Simulation summary

Formula, Space group, Method, Maximum polar LO phonon wavenumber [cm⁻¹]
TlTmS2, R-3m, r²SCAN and r²SCAN+rVV10, 296
ZnMnCr4S8, F-43m, r²SCAN and HSE06, 395
Mg2Mn(PO4)2, P21/c, r²SCAN+U and HSE06, 1189
CuAl3P2Se2, P-4m2, r²SCAN, 485
Y2CoPdO6, P21/c, r²SCAN+U and HSE06, 655
HgCd2Te2Se, Cmc21, r²SCAN and r²SCAN+rVV10, 195
Sr3SbAs, P21/c, r²SCAN and r²SCAN+rVV10, 192
NaGaGe2O6, C2/c, r²SCAN, 951
Pb2(PO4)I, P21/c, r²SCAN, 1088
TmNbO4, C2/c, r²SCAN, 846
Y4Se7S, P1, r²SCAN, 262
tetragonal cesium bifluoride, -, r²SCAN, 1602
Bi6ZrO8(PO4)2, C2, r²SCAN, 1164
ZnGa2Se2S2, P1, r²SCAN, 378
La2OS2, P21/c, r²SCAN, 438
calcium hydrogen difluoride (Ca(HF2)2), Fddd, r²SCAN, 2002
Na5CuO2S, P4/mmm, r²SCAN, 719
cubic lanthanum chromite, -, r²SCAN+U and HSE06, 776
Cd4Te3Se, P-43m, r²SCAN and r²SCAN+rVV10, 182
Ba8Al10O5(BO3)12, P-1, r²SCAN, 1421
Zn2GaTaN4, Pmn21, r²SCAN, 825
BaAl2(P2O7)2, P-1, r²SCAN, 1314
orthorhombic lithium thiogallate, -, r²SCAN, 443
Ba3GaS4Cl, Pnma, r²SCAN and r²SCAN+rVV10, 414